Formula  Symmetry  Case  Functional  Result
AlSeAt  #12  -  DD-r2SCANH+SOC  computed largest energy gap near the Fermi level 2.304 eV; computed HOMO-LUMO gap 2.304 eV
Sr2YAgSe4  #10  neutral native selenium interstitial (Se_i), 32-atom cell  HSE06  computed largest energy gap near the Fermi level 1.801 eV; computed HOMO-LUMO gap 1.801 eV
AgCu5P  #123  -  r²SCAN  electronic DOS in a window of about ±0.4 eV centered on the Fermi energy 0.327 states/eV per atom
CrIr5  #189  (10-10) surface plane, 4.1 Å film  PBEsol+SOC  WF 5.25 eV
cubic palladium diselenide  -  indium substituting for palladium (In_Pd), 1 in 8  HSE06  computed HOMO-LUMO gap 0.000 eV
Fr5AuBr4  #69  selenium substituting for bromine (Se_Br) (site 2 of 2), 1 in 12  r²SCAN  total spin magnetic moment of the cell 1 μB
In3Al2Sb5  R3m  (11-20) surface, 4.5 Å film  HSE06  computed band gap 1.77 eV
Mo8Rh4AlNi3  #139  -  HSE06  computed band gap 0.00 eV